Calculated properties

| Crystal | Case | Theory | Remark | Segregation-induced change in GB specific resistance [fΩ m²] | Areal resistance [fΩ m²] | 1 − T̄ (T̄ = mean electron transmission probability) [%] | Specific Landauer conductance (per unit area) [×10¹⁵ S/m²] |
|---|---|---|---|---|---|---|---|
| Ni_Al at the Σ7 (321)[-111] STGB in CsCl-type NiAl | GB solute coverage = 3.26 atoms nm⁻² | r2SCAN + Landauer transport | this method missed its lab check on pure metals' clean boundaries; may not be converged | 0.056 | 0.795 | 45.4 | 0.5710 |
| Co segregated to the Σ3 (111)[1-10] symmetric tilt GB in body-centred cubic W | interstitial site, solute coverage 5.75 atoms/nm² | PBEsol + Landauer transport | the same calculation in r2SCAN missed its lab check on pure metals' clean boundaries; may not be converged | -0.31 | 1.10 | 50.6 | 0.4591 |
| O at the Σ3 (112)[1-10] coherent twin boundary in bcc Mo | interstitial site, solute coverage 2.74 atoms/nm² | r2SCAN + Landauer transport | this method missed its lab check on pure metals' clean boundaries; may not be converged | 0.19 | 0.850 | 50.5 | 0.5941 |
| fcc Ir Σ11 (113)[1-10] symmetric tilt GB with N at the boundary | interstitial site, solute coverage 1.17 atoms/nm² | PBEsol + Landauer transport | the same calculation in r2SCAN missed its lab check on pure metals' clean boundaries; may not be converged | 0.037 | 0.316 | 39.3 | 1.245 |
| θ-CuAl2 (101)[010] STGB containing Zn substituted for Al | GB solute coverage = 4.34 atoms nm⁻² | r2SCAN + Landauer transport | this method missed its lab check on pure metals' clean boundaries; a lower structure of the clean boundary exists; may not be converged | -0.070 | 0.599 | 36.9 | 0.6162 |
| Ta at the Σ5 (310)[001] symmetric tilt grain boundary in fcc Cu | substituting for Cu, 4.95 solute atoms per nm² | LAK + Landauer transport | the same calculation in r2SCAN missed its lab check on pure metals' clean boundaries; may not be converged | 0.577 | 0.734 | 45.6 | 0.6208 |
| Ti substituting for Al at the Σ5 (310)[001] symmetric tilt grain boundary in CsCl-type RuAl | 1.18 solute atoms per nm² | PBEsol + Landauer transport | the same calculation in r2SCAN missed its lab check on pure metals' clean boundaries; the solute hardly binds there; the solute's site lies off the boundary plane; may not be converged | 0.030 | 2.28 | 74.9 | 0.3292 |
| Co substituting for Si at the Σ5 (310)[001] symmetric tilt grain boundary in fluorite CoSi2 | GB solute coverage = 1.12 atoms nm⁻² | LAK + Landauer transport | the same calculation in r2SCAN missed its lab check on pure metals' clean boundaries; a lower structure may exist; may not be converged | 0 | 2.48 | 66.1 | 0.2669 |